Relaxed structures from a DFT study of a neutral Mg atom on Al's site in clean AlN(11-20)

They can include metastable forms, forms that only their symmetry keeps from distorting, and reference structures, such as a clean host or a free molecule. Many lattices were held, and may come from another functional. Learned potentials proposed many of the starting structures, and made any amorphous part.

A slab (63 Al, 16 H, 1 Mg and 64 N atoms, net moment 1 μB), relaxed in r2SCAN+rVV10 with the first 32 atoms held:
144
Lattice="10.7519 0 0 0 9.9456 0 0 0 25" pbc="T T F"
H 1.041 1.994 6
H 6.417 1.994 6
H 4.335 4.48 6
H 9.71 4.48 6
H 1.041 6.966 6
H 6.417 6.966 6
H 4.335 9.453 6
H 9.71 9.453 6
H 4.064 2.213 6.469
H 9.44 2.213 6.469
H 1.312 4.699 6.469
H 6.688 4.699 6.469
H 4.064 7.186 6.469
H 9.44 7.186 6.469
H 1.312 9.672 6.469
H 6.688 9.672 6.469
Al 3.584 0 7.3
Al 8.96 0 7.3
N 3.584 1.898 7.3
N 8.96 1.898 7.3
Al 1.792 2.486 7.3
Al 7.168 2.486 7.3
N 1.792 4.385 7.3
N 7.168 4.385 7.3
Al 3.584 4.973 7.3
Al 8.96 4.973 7.3
N 3.584 6.871 7.3
N 8.96 6.871 7.3
Al 1.792 7.459 7.3
Al 7.168 7.459 7.3
N 1.792 9.357 7.3
N 7.168 9.357 7.3
Al 0.872 0.026 8.841
Al 6.248 0.026 8.841
Al 4.504 2.513 8.841
Al 9.88 2.513 8.841
Al 0.871 4.999 8.84
Al 6.247 4.999 8.841
Al 4.504 7.485 8.84
Al 9.88 7.486 8.841
N 0.91 1.914 8.863
N 6.286 1.914 8.864
N 4.465 4.401 8.864
N 9.841 4.401 8.863
N 0.91 6.887 8.863
N 6.286 6.887 8.864
N 4.466 9.373 8.864
N 9.841 9.373 8.864
Al 3.577 0.022 10.405
Al 8.953 0.022 10.405
N 3.59 1.918 10.387
N 8.966 1.918 10.387
Al 1.799 2.508 10.403
Al 7.175 2.509 10.404
N 1.786 4.404 10.385
N 7.161 4.405 10.387
Al 3.577 4.994 10.406
Al 8.952 4.994 10.404
N 3.59 6.891 10.386
N 8.966 6.891 10.387
Al 1.799 7.481 10.402
Al 7.175 7.481 10.404
N 1.786 9.377 10.387
N 7.162 9.377 10.389
Al 0.893 0.022 11.942
Al 6.269 0.021 11.944
Al 4.484 2.508 11.943
Al 9.859 2.509 11.942
N 9.853 4.406 11.949
Al 0.894 4.993 11.941
Al 6.268 4.993 11.946
N 0.899 6.891 11.949
Al 4.483 7.48 11.941
Al 9.859 7.48 11.942
N 0.899 1.918 11.95
N 6.276 1.917 11.951
N 4.477 4.405 11.953
N 6.274 6.892 11.952
N 4.478 9.377 11.953
N 9.853 9.377 11.953
Al 3.583 0.022 13.504
Al 8.957 0.022 13.504
N 3.586 1.917 13.494
N 8.959 1.918 13.494
Al 1.796 2.507 13.501
Al 7.168 2.514 13.503
N 1.798 4.403 13.486
N 7.16 4.409 13.494
Al 3.589 4.988 13.512
Al 8.954 4.989 13.503
N 3.587 6.888 13.492
N 8.96 6.889 13.494
Al 1.797 7.479 13.497
Al 7.17 7.474 13.501
N 1.792 9.376 13.494
N 7.168 9.371 13.498
Al 0.892 0.019 15.034
Al 6.265 0.017 15.034
N 6.278 1.909 15.049
Al 4.486 2.508 15.038
Al 9.863 2.508 15.032
N 9.866 4.406 15.041
Al 0.9 4.992 15.026
N 0.909 6.894 15.047
Al 4.484 7.476 15.028
Al 9.867 7.479 15.028
N 0.905 1.916 15.05
N 4.472 4.405 15.07
Al 6.273 4.983 15.075
N 6.277 6.894 15.061
N 4.471 9.374 15.058
N 9.846 9.378 15.057
Al 3.569 0.005 16.645
N 3.581 1.892 16.598
N 8.961 1.899 16.606
Al 1.806 2.502 16.639
Al 7.184 2.528 16.62
N 1.788 4.393 16.587
N 7.215 4.387 16.557
Al 8.953 4.976 16.625
N 3.587 6.875 16.593
N 8.97 6.883 16.604
Al 1.804 7.459 16.637
Al 7.196 7.465 16.609
N 1.792 9.356 16.608
N 7.162 9.367 16.629
Al 8.95 0.01 16.653
Al 3.587 4.973 16.687
Al 0.736 0.113 17.961
Al 6.098 0.176 17.952
Al 4.577 2.639 17.974
Al 10.018 2.603 17.952
Al 0.754 5.072 17.963
Al 4.582 7.562 17.961
Al 10.038 7.567 17.952
N 0.897 1.879 18.129
N 6.25 1.952 18.133
N 9.854 4.372 18.141
N 0.913 6.843 18.134
N 6.255 6.853 18.131
N 9.857 9.331 18.143
N 4.35 4.38 18.232
N 4.493 9.335 18.152
Mg 6.284 4.819 18.314

A slab (63 Al, 16 H, 1 Mg and 64 N atoms, net moment 1 μB), relaxed in r2SCAN+rVV10 with the first 32 atoms held:
144
Lattice="10.7519 0 0 0 9.9456 0 0 0 25" pbc="T T F"
H 1.041 1.994 6
H 6.417 1.994 6
H 4.335 4.48 6
H 9.71 4.48 6
H 1.041 6.966 6
H 6.417 6.966 6
H 4.335 9.453 6
H 9.71 9.453 6
H 4.064 2.213 6.469
H 9.44 2.213 6.469
H 1.312 4.699 6.469
H 6.688 4.699 6.469
H 4.064 7.186 6.469
H 9.44 7.186 6.469
H 1.312 9.672 6.469
H 6.688 9.672 6.469
Al 3.584 0 7.3
Al 8.96 0 7.3
N 3.584 1.898 7.3
N 8.96 1.898 7.3
Al 1.792 2.486 7.3
Al 7.168 2.486 7.3
N 1.792 4.385 7.3
N 7.168 4.385 7.3
Al 3.584 4.973 7.3
Al 8.96 4.973 7.3
N 3.584 6.871 7.3
N 8.96 6.871 7.3
Al 1.792 7.459 7.3
Al 7.168 7.459 7.3
N 1.792 9.357 7.3
N 7.168 9.357 7.3
Al 0.871 0.026 8.84
Al 6.248 0.026 8.842
Al 4.505 2.513 8.84
Al 9.88 2.513 8.842
Al 0.871 4.999 8.84
Al 6.248 4.999 8.842
Al 4.505 7.486 8.84
Al 9.879 7.485 8.842
N 0.91 1.914 8.863
N 6.287 1.914 8.862
N 4.466 4.401 8.864
N 9.841 4.401 8.865
N 0.91 6.887 8.863
N 6.286 6.887 8.864
N 4.466 9.373 8.864
N 9.841 9.374 8.865
Al 3.577 0.022 10.404
Al 8.951 0.022 10.406
N 3.589 1.918 10.385
N 8.966 1.918 10.389
Al 1.798 2.508 10.403
Al 7.176 2.509 10.402
N 1.786 4.405 10.387
N 7.162 4.406 10.389
Al 3.577 4.994 10.404
Al 8.952 4.995 10.407
N 3.59 6.891 10.386
N 8.966 6.891 10.389
Al 1.798 7.481 10.403
Al 7.175 7.481 10.405
N 1.786 9.378 10.386
N 7.161 9.377 10.388
Al 0.889 0.022 11.94
Al 6.271 0.024 11.946
N 0.894 1.919 11.948
N 6.278 1.921 11.944
Al 4.486 2.506 11.94
Al 9.854 2.508 11.95
Al 0.89 4.995 11.941
Al 6.271 4.992 11.949
N 0.896 6.892 11.949
Al 4.485 7.482 11.939
Al 9.856 7.48 11.946
N 4.478 4.404 11.951
N 9.851 4.405 11.957
N 6.275 6.89 11.952
N 4.478 9.379 11.953
N 9.85 9.378 11.955
Al 3.578 0.024 13.5
Al 8.955 0.023 13.51
N 3.573 1.92 13.483
N 8.964 1.92 13.508
Al 1.793 2.511 13.492
Al 7.163 2.502 13.513
N 1.79 4.407 13.492
N 7.165 4.405 13.506
Al 3.583 4.994 13.499
Al 8.957 4.988 13.514
N 3.583 6.89 13.487
N 8.96 6.886 13.499
Al 1.792 7.479 13.497
Al 7.171 7.481 13.501
N 1.789 9.375 13.49
N 7.168 9.372 13.497
Al 0.884 0.023 15.027
Al 6.256 0.025 15.033
N 0.928 1.921 15.048
N 6.224 1.884 14.995
Al 4.49 2.509 15.014
Al 0.889 4.992 15.033
N 0.904 6.891 15.05
Al 4.483 7.482 15.023
Al 9.861 7.48 15.038
Al 9.873 2.501 15.058
N 4.473 4.41 15.055
N 9.848 4.409 15.07
Al 6.276 5.004 15.053
N 6.277 6.913 15.055
N 4.458 9.374 15.06
N 9.846 9.372 15.056
Al 3.556 0.009 16.635
N 3.606 1.909 16.607
N 9.102 1.865 16.642
Al 1.814 2.492 16.637
N 1.799 4.386 16.603
N 7.163 4.527 16.642
Al 3.569 4.986 16.627
N 3.571 6.869 16.581
N 8.976 6.902 16.625
Al 1.798 7.476 16.631
Al 7.185 7.467 16.646
N 1.78 9.372 16.597
N 7.167 9.385 16.629
Al 8.974 0.013 16.667
Mg 7.216 2.502 16.672
Al 8.952 4.998 16.67
Al 0.751 0.126 17.974
Al 4.53 2.643 18.009
Al 10.094 2.607 17.973
Al 0.756 5.092 17.965
Al 6.107 5.173 17.965
Al 4.572 7.554 17.959
Al 10.041 7.579 17.978
Al 6.087 9.881 18.029
N 0.925 6.857 18.138
N 4.401 9.315 18.148
N 0.982 1.889 18.179
N 4.484 4.41 18.155
N 9.879 4.372 18.157
N 6.246 6.946 18.173
N 9.874 9.34 18.173
N 6.102 1.755 18.27

A slab (63 Al, 16 H, 1 Mg and 64 N atoms, net moment 1 μB), relaxed in r2SCAN+rVV10 with the first 32 atoms held:
144
Lattice="10.7519 0 0 0 9.9456 0 0 0 25" pbc="T T F"
H 1.041 1.994 6
H 6.417 1.994 6
H 4.335 4.48 6
H 9.71 4.48 6
H 1.041 6.966 6
H 6.417 6.966 6
H 4.335 9.453 6
H 9.71 9.453 6
H 4.064 2.213 6.469
H 9.44 2.213 6.469
H 1.312 4.699 6.469
H 6.688 4.699 6.469
H 4.064 7.186 6.469
H 9.44 7.186 6.469
H 1.312 9.672 6.469
H 6.688 9.672 6.469
Al 3.584 0 7.3
Al 8.96 0 7.3
N 3.584 1.898 7.3
N 8.96 1.898 7.3
Al 1.792 2.486 7.3
Al 7.168 2.486 7.3
N 1.792 4.385 7.3
N 7.168 4.385 7.3
Al 3.584 4.973 7.3
Al 8.96 4.973 7.3
N 3.584 6.871 7.3
N 8.96 6.871 7.3
Al 1.792 7.459 7.3
Al 7.168 7.459 7.3
N 1.792 9.357 7.3
N 7.168 9.357 7.3
Al 0.872 0.025 8.843
Al 6.248 0.025 8.843
Al 4.505 2.511 8.843
Al 9.88 2.511 8.844
Al 0.873 4.997 8.842
Al 6.246 4.999 8.836
Al 4.504 7.485 8.843
Al 9.88 7.483 8.844
N 0.911 1.913 8.864
N 6.287 1.911 8.863
N 4.465 4.399 8.861
N 9.843 4.399 8.861
N 0.911 6.886 8.864
N 6.285 6.888 8.861
N 4.465 9.373 8.864
N 9.841 9.372 8.865
Al 3.577 0.02 10.407
Al 8.952 0.019 10.409
N 3.592 1.916 10.389
N 8.966 1.915 10.392
Al 1.801 2.506 10.407
Al 7.174 2.508 10.407
N 1.791 4.402 10.384
N 7.16 4.402 10.366
Al 3.581 4.991 10.406
Al 8.951 4.987 10.406
N 3.591 6.888 10.389
N 8.966 6.886 10.39
Al 1.801 7.479 10.406
Al 7.175 7.476 10.404
N 1.786 9.375 10.389
N 7.162 9.372 10.388
Al 0.892 0.015 11.946
Al 6.266 0.015 11.943
Al 4.485 2.505 11.948
Al 9.862 2.504 11.95
N 9.871 4.399 11.942
Al 0.895 4.991 11.937
Al 6.281 4.982 11.939
Al 4.484 7.472 11.948
Al 9.861 7.472 11.947
N 0.902 1.91 11.954
N 6.273 1.905 11.952
N 4.476 4.403 11.955
N 0.902 6.888 11.952
N 6.277 6.889 11.953
N 4.475 9.369 11.955
N 9.853 9.369 11.955
N 7.231 4.365 13.397
Al 3.576 0.011 13.503
Al 8.966 0.008 13.513
N 3.582 1.903 13.494
N 8.974 1.899 13.507
Al 1.792 2.501 13.509
Al 7.181 2.504 13.502
N 1.771 4.397 13.492
Al 3.567 4.985 13.508
Al 8.967 4.975 13.497
N 3.581 6.886 13.5
N 8.968 6.882 13.503
Al 1.788 7.468 13.51
Al 7.181 7.473 13.496
N 1.785 9.366 13.501
N 7.169 9.381 13.5
Al 0.888 0.008 15.044
Al 4.473 2.49 15.047
Al 0.887 4.973 15.05
Al 4.463 7.477 15.047
Al 6.267 0.01 15.051
N 0.908 1.909 15.067
N 6.288 1.927 15.078
Al 9.86 2.493 15.053
N 4.332 4.36 15.072
N 9.842 4.394 15.078
Mg 6.287 4.914 15.072
N 0.904 6.876 15.068
N 6.282 7.034 15.082
Al 9.858 7.457 15.053
N 4.461 9.385 15.066
N 9.845 9.359 15.071
N 3.582 1.881 16.626
N 8.977 1.88 16.635
N 1.773 4.373 16.634
N 3.576 6.861 16.619
N 8.967 6.86 16.64
N 1.786 9.345 16.612
N 7.169 9.363 16.634
Al 1.806 2.478 16.662
Al 7.195 2.475 16.7
Al 3.551 4.962 16.656
Al 8.962 4.957 16.698
Al 1.8 7.453 16.657
Al 7.19 7.459 16.697
Al 3.562 9.938 16.663
Al 8.958 9.936 16.667
N 7.235 4.335 16.791
Al 0.746 0.086 17.982
Al 6.097 0.073 17.997
Al 4.634 2.571 17.979
Al 10.036 2.568 17.993
Al 0.765 5.08 18.004
Al 6.126 5.071 18.02
Al 4.625 7.549 17.977
Al 10.026 7.557 17.989
N 4.477 4.347 18.15
N 0.917 1.85 18.16
N 6.259 1.836 18.173
N 9.902 4.339 18.179
N 0.912 6.848 18.166
N 6.262 6.847 18.176
N 4.459 9.313 18.154
N 9.859 9.322 18.162

A slab (63 Al, 16 H, 1 Mg and 64 N atoms, net moment 1 μB), relaxed in r2SCAN+rVV10 with the first 32 atoms held:
144
Lattice="10.7519 0 0 0 9.9456 0 0 0 25" pbc="T T F"
H 1.041 1.994 6
H 6.417 1.994 6
H 4.335 4.48 6
H 9.71 4.48 6
H 1.041 6.966 6
H 6.417 6.966 6
H 4.335 9.453 6
H 9.71 9.453 6
H 4.064 2.213 6.469
H 9.44 2.213 6.469
H 1.312 4.699 6.469
H 6.688 4.699 6.469
H 4.064 7.186 6.469
H 9.44 7.186 6.469
H 1.312 9.672 6.469
H 6.688 9.672 6.469
Al 3.584 0 7.3
Al 8.96 0 7.3
N 3.584 1.898 7.3
N 8.96 1.898 7.3
Al 1.792 2.486 7.3
Al 7.168 2.486 7.3
N 1.792 4.385 7.3
N 7.168 4.385 7.3
Al 3.584 4.973 7.3
Al 8.96 4.973 7.3
N 3.584 6.871 7.3
N 8.96 6.871 7.3
Al 1.792 7.459 7.3
Al 7.168 7.459 7.3
N 1.792 9.357 7.3
N 7.168 9.357 7.3
Al 0.87 0.025 8.842
Al 6.249 0.024 8.843
N 6.285 1.911 8.848
Al 4.503 2.51 8.841
Al 9.876 2.511 8.845
Al 0.869 4.999 8.841
Al 6.248 4.996 8.845
Al 4.505 7.484 8.842
Al 9.879 7.484 8.844
N 0.905 1.913 8.859
N 4.465 4.399 8.863
N 9.839 4.399 8.864
N 0.909 6.886 8.863
N 6.286 6.883 8.861
N 4.466 9.372 8.864
N 9.84 9.372 8.863
Al 3.573 0.022 10.404
Al 8.952 0.02 10.407
N 3.572 1.916 10.374
N 8.966 1.917 10.393
Al 1.796 2.509 10.395
Al 7.166 2.501 10.405
N 1.783 4.405 10.387
N 7.159 4.402 10.392
Al 3.575 4.992 10.404
Al 8.951 4.986 10.411
N 3.588 6.887 10.386
N 8.967 6.882 10.39
Al 1.799 7.478 10.404
Al 7.177 7.476 10.401
N 1.784 9.373 10.386
N 7.167 9.365 10.381
Al 0.892 0.021 11.941
Al 6.257 0.012 11.93
N 0.92 1.916 11.945
N 6.205 1.869 11.861
Al 4.475 2.502 11.925
Al 0.892 4.989 11.946
N 6.269 6.905 11.947
Al 4.478 7.476 11.942
Al 9.864 7.475 11.942
N 9.859 9.364 11.946
Al 9.873 2.498 11.955
N 4.472 4.404 11.954
N 9.855 4.403 11.96
Al 6.27 4.999 11.955
N 0.905 6.886 11.956
N 4.462 9.364 11.956
Al 3.58 0.017 13.502
Al 8.981 0.017 13.507
N 3.589 1.915 13.501
N 9.091 1.869 13.511
Al 1.794 2.5 13.504
Mg 7.189 2.485 13.501
N 1.792 4.398 13.504
N 7.162 4.514 13.514
Al 3.582 4.988 13.503
Al 8.954 4.998 13.511
N 3.584 6.883 13.503
N 8.975 6.903 13.504
Al 1.794 7.478 13.505
Al 7.173 7.465 13.504
N 1.788 9.375 13.502
N 7.168 9.385 13.501
Al 0.893 0.02 15.043
Al 9.893 2.501 15.031
Al 0.896 4.99 15.042
Al 6.267 5.016 15.035
Al 4.475 7.472 15.041
Al 9.871 7.475 15.042
N 0.935 1.919 15.081
Al 4.446 2.513 15.051
N 4.469 4.409 15.073
N 9.855 4.406 15.07
N 0.914 6.887 15.067
N 6.274 6.917 15.081
N 4.454 9.366 15.067
N 9.858 9.365 15.076
Al 6.26 9.911 15.051
N 6.198 1.853 15.247
N 3.562 1.899 16.626
N 8.983 1.904 16.624
N 1.792 4.392 16.628
N 7.177 4.408 16.625
N 3.583 6.876 16.624
N 8.971 6.873 16.622
N 7.189 9.341 16.617
N 1.786 9.358 16.623
Al 3.557 0.005 16.65
Al 8.962 0.002 16.651
Al 1.796 2.497 16.668
Al 7.239 2.535 16.66
Al 3.567 4.986 16.658
Al 8.965 4.985 16.654
Al 1.801 7.464 16.657
Al 7.194 7.455 16.659
Al 6.123 0.065 17.944
Al 4.615 2.604 17.944
Al 0.736 0.108 17.981
Al 10.036 2.598 17.98
Al 0.736 5.088 17.981
Al 6.116 5.104 17.969
Al 4.636 7.571 17.97
Al 10.019 7.573 17.978
N 6.263 1.859 18.102
N 4.493 4.362 18.149
N 4.479 9.343 18.144
N 0.909 1.873 18.169
N 9.855 4.362 18.157
N 0.901 6.854 18.157
N 6.274 6.866 18.161
N 9.851 9.34 18.16

A slab (63 Al, 16 H, 1 Mg and 64 N atoms, net moment 1 μB), relaxed in r2SCAN+rVV10 with the first 32 atoms held:
144
Lattice="10.7519 0 0 0 9.9456 0 0 0 25" pbc="T T F"
H 1.041 1.994 6
H 6.417 1.994 6
H 4.335 4.48 6
H 9.71 4.48 6
H 1.041 6.966 6
H 6.417 6.966 6
H 4.335 9.453 6
H 9.71 9.453 6
H 4.064 2.213 6.469
H 9.44 2.213 6.469
H 1.312 4.699 6.469
H 6.688 4.699 6.469
H 4.064 7.186 6.469
H 9.44 7.186 6.469
H 1.312 9.672 6.469
H 6.688 9.672 6.469
Al 3.584 0 7.3
Al 8.96 0 7.3
N 3.584 1.898 7.3
N 8.96 1.898 7.3
Al 1.792 2.486 7.3
Al 7.168 2.486 7.3
N 1.792 4.385 7.3
N 7.168 4.385 7.3
Al 3.584 4.973 7.3
Al 8.96 4.973 7.3
N 3.584 6.871 7.3
N 8.96 6.871 7.3
Al 1.792 7.459 7.3
Al 7.168 7.459 7.3
N 1.792 9.357 7.3
N 7.168 9.357 7.3
Al 0.873 0.021 8.846
Al 6.241 0.021 8.842
Al 4.501 2.512 8.849
Al 9.883 2.51 8.846
N 9.859 4.396 8.847
Al 0.876 4.998 8.841
Al 6.25 4.993 8.841
Al 4.5 7.479 8.849
Al 9.884 7.48 8.844
N 0.912 1.907 8.863
N 6.282 1.903 8.857
N 4.46 4.401 8.866
N 0.913 6.886 8.862
N 6.286 6.889 8.861
N 4.461 9.367 8.865
N 9.841 9.368 8.862
N 7.226 4.368 10.282
Al 3.569 0.012 10.407
Al 8.962 0.011 10.413
N 3.585 1.902 10.387
N 8.977 1.903 10.394
Al 1.796 2.501 10.412
Al 7.182 2.5 10.404
N 1.763 4.395 10.384
Al 3.557 4.979 10.417
Al 8.965 4.979 10.398
N 3.583 6.884 10.392
N 8.974 6.884 10.389
Al 1.793 7.469 10.413
Al 7.188 7.479 10.394
N 1.78 9.366 10.394
N 7.164 9.386 10.388
Al 0.893 0.005 11.957
Al 6.266 0.007 11.958
N 0.901 1.903 11.963
N 6.276 1.919 11.965
Al 4.465 2.496 11.959
Al 9.859 2.492 11.959
N 4.342 4.358 11.966
N 9.849 4.391 11.965
Mg 6.269 4.922 11.97
Al 0.892 4.971 11.96
N 0.9 6.872 11.963
N 6.277 7.032 11.962
Al 4.456 7.47 11.957
Al 9.86 7.456 11.959
N 4.466 9.377 11.962
N 9.853 9.355 11.962
N 3.58 1.885 13.519
N 8.972 1.884 13.512
Al 1.791 2.485 13.524
Al 7.178 2.488 13.54
N 1.767 4.38 13.528
Al 3.562 4.962 13.523
Al 8.965 4.959 13.544
N 3.579 6.869 13.514
N 8.969 6.867 13.517
Al 1.788 7.452 13.523
Al 7.183 7.454 13.547
N 1.784 9.35 13.51
N 7.167 9.365 13.517
Al 3.575 9.94 13.528
Al 8.967 9.938 13.521
N 7.23 4.348 13.633
N 0.906 1.887 15.077
N 6.278 1.88 15.087
Al 4.485 2.477 15.057
Al 9.863 2.479 15.059
N 4.468 4.379 15.081
N 9.863 4.377 15.099
Al 0.892 4.965 15.071
Al 6.278 4.953 15.082
N 0.906 6.866 15.08
N 6.282 6.864 15.088
Al 4.484 7.442 15.057
Al 9.863 7.446 15.063
N 4.467 9.343 15.075
N 9.845 9.346 15.078
Al 0.889 9.934 15.056
Al 6.261 9.931 15.067
N 3.585 1.872 16.629
N 8.96 1.873 16.631
N 1.794 4.359 16.638
N 3.584 6.844 16.63
N 8.959 6.843 16.634
N 1.79 9.332 16.627
N 7.165 9.329 16.634
Al 1.806 2.463 16.669
Al 7.18 2.464 16.679
N 7.163 4.358 16.672
Al 3.572 4.948 16.675
Al 8.945 4.945 16.681
Al 1.806 7.437 16.67
Al 7.179 7.433 16.681
Al 3.568 9.923 16.668
Al 8.945 9.923 16.67
Al 0.737 0.078 17.985
Al 6.109 0.075 17.992
Al 4.636 2.563 17.989
Al 10.017 2.565 17.989
Al 0.74 5.052 17.993
Al 6.108 5.054 18.015
Al 4.633 7.54 17.989
Al 10.016 7.538 17.989
N 0.899 1.845 18.16
N 6.27 1.841 18.167
N 4.473 4.331 18.171
N 9.859 4.332 18.171
N 0.898 6.82 18.161
N 6.267 6.824 18.173
N 4.472 9.307 18.16
N 9.854 9.306 18.16
